Computed values

Formula & Space group & System & Method & Remark & Surface energy σ [J/m^2] \\
\hline
Pt4AuCu & P4/mmm & (110) surface, 3.9 Å film & EAM (force field) & - & 2.15 \\
Hf2Ti4In2C & I4/mmm & (101) surface, 4.9 Å film & vdW-DF3-opt2 & doubtful: it includes the strain energy of another functional's geometry & 1.77 \\
Fe2CoAl & F-43m & (110) surface, 6.0 Å film & optB88-vdW & doubtful: it includes the strain energy of another functional's geometry & 2.48 \\
ordered LaGa$_{0.8}$Al$_{0.2}$(101) surface & P4/mmm, No. 123 & 7.3 Å film & GGA-PBEsol & - & 1.08 \\
WNi$_{3}$(0001) surface & P6$_{3}$/mmc, No. 194 & 8.4 Å film & LDA & doubtful: it includes the strain energy of another functional's geometry & 2.94 \\
MnBiS2Cl & Pnma & (010) surface, 3.8 Å film & LDA & not the ground state; doubtful: it includes the strain energy of another functional's geometry & 0.49 \\
half-Heusler HfRhAs(110) surface & - & 6.4 Å film & LDA & doubtful: it includes the strain energy of another functional's geometry & 2.05 \\
V$_{10}$Mo(100) surface & C2/m, No. 12 & 10.6 Å film & LDA & doubtful: it includes the strain energy of another functional's geometry & 3.09 \\
Ta$_{3}$Pd(100) surface & Cmmm, No. 65 & 8.6 Å film & HSE12s & doubtful: it includes the strain energy of another functional's geometry & 2.73 \\
VW3 & Fm-3m & (110) surface, 4.4 Å film & MACE-MPA-0 (machine-learned potential) & - & 3.09 \\
ordered Cd$_{0.25}$Hg$_{0.5}$Zn$_{0.25}$S(100) surface & I-42m, No. 121 & 14.3 Å film & HSE & - & 0.65 \\
MgLaNi$_{2}$P$_{2}$(11-20) surface & P-3m1, No. 164 & 4.0 Å film & N12 & doubtful: it includes the strain energy of another functional's geometry & 1.22 \\
potassium hexafluoroarsenate(001) surface & C2/m, No. 12 & 12.6 Å film & MACE-MPA-0+D3(BJ) (machine-learned potential) & - & 0.18 \\
SrPd$_{4}$Si$_{2}$(001) surface & P4$_{2}$/mnm, No. 136 & 9.4 Å film & r²SCAN & - & 1.41 \\
BaSe2S & P-421m & (100) surface, 3.5 Å film & SevenNet-l3i5 (machine-learned potential) & - & 0.30 \\
CaAuAl & P-62m & (10-10) surface, 6.2 Å film & r²SCAN & - & 0.92 \\
CdAlSbS(11-20) surface & R3m, No. 160 & 10.6 Å film & r2SCAN+SOC & doubtful: it includes the strain energy of another functional's geometry & 0.48 \\
Y$_{4}$Al$_{2}$O(100) surface & I4/mmm, No. 139 & 9.1 Å film & MACE-MPA-0 (machine-learned potential) & - & 0.92 \\
MgRuGa(100) surface & Amm2, No. 38 & 6.3 Å film & LDA & doubtful: it includes the strain energy of another functional's geometry & 1.57 \\
PdAu8 & I4/mmm & (110) surface, 18.2 Å film & SOGGA & doubtful: it includes the strain energy of another functional's geometry & 1.36 \\
Pb$_{4}$GeSe$_{5}$(110) surface & I4, No. 79 & 13.4 Å film & r²SCAN & - & 0.26 \\
Rh$_{5}$Pd(110) surface & P4/mmm, No. 123 & 5.7 Å film & vdW-DF & doubtful: it includes the strain energy of another functional's geometry & 2.02 \\
RhNi2Al3 & P4/mmm & (110) surface, 12.3 Å film & TM & doubtful: it includes the strain energy of another functional's geometry & 2.14 \\
VCoNi$_{2}$Si$_{5}$(100) surface & Imm2, No. 44 & 7.6 Å film & r²SCAN & - & 1.79 \\
Ca3InGa & Cmcm & (001) surface, 5.3 Å film & MACE-MPA-0 (machine-learned potential) & - & 0.52 \\
MnAlB(010) surface & C2/m, No. 12 & 8.7 Å film & GGA-PBEsol & - & 2.68 \\
ordered NaIn$_{0.5}$Ga$_{0.5}$Se$_{2}$(100) surface & I-4, No. 82 & 6.7 Å film & HSE & - & 0.41 \\
Sc$_{2}$SbS(001) surface & Pnma, No. 62 & 13.1 Å film & GGA-PBEsol & - & 1.51 \\
InGaNAs(11-20) surface & R3m, No. 160 & 3.7 Å film & PET-OMat-S (machine-learned potential) & - & 0.19 \\
InAl$_{5}$(110) surface & P4/mmm, No. 123 & 4.2 Å film & SevenNet-0 (machine-learned potential) & - & 0.68 \\
MoRh(110) surface & P4/mmm, No. 123 & 11.5 Å film & r2SCAN+SOC & - & 3.04 \\
KBaSb(11-20) surface & P6$_{3}$/mmc, No. 194 & 6.0 Å film & MS2 & doubtful: it includes the strain energy of another functional's geometry & 0.42 \\